Simulation summary

| compound | method | remark | standard deviation over sites of the reaction energy per H of filling the vacancy from H2 gas (charge 0 when empty and +1 when filled, Fermi level at the conduction band minimum) [eV] | standard deviation over sites of the reaction energy per H of filling the vacancy from H2 gas (charge +2 when empty and +1 when filled, Fermi level at the conduction band minimum) [eV] |
|---|---|---|---|---|
| an O vacancy holding one H in amorphous In-Mg oxide (In:Mg = 5:1) | HISS | a learned potential made the glass; not checked against measurements | 0.24 | 0.55 |